Computed values

| formula | case | method | result |
|---|---|---|---|
| first intermediate in the aqueous cleavage of the Ge-O bond of Ge(OH)3-OSiH3 (a cluster model of SiGe's oxide) by acid hydrolysis with H3O⁺ | 4 further explicit waters, etchant at 1 mol/L, associative path; at this point: adduct | ωB97M-V/SMD//B3LYP-D4 | Ge-O Wiberg bond order (bond to the leaving group) 0.61; intrinsic atomic orbital charge on the central Ge 1.74 e; intrinsic atomic orbital charge on the leaving O -0.98 e |
| the first transition state in the aqueous cleavage of the Ge-O bond of Ge(GeH3)(OH)2-OGeH3 (a cluster model of germanium's native oxide) by HF | 3 further explicit waters, etchant at 1 mol/L, associative path; at this point: Ge-F forms | ωB97M-V/SMD//B3LYP-D4 | Ge-O Wiberg bond order (bond to the leaving group) 0.76; intrinsic atomic orbital charge on the central Ge 1.33 e; intrinsic atomic orbital charge on the leaving O -0.95 e; Ge-F Wiberg bond order (forming bond) 0.15 |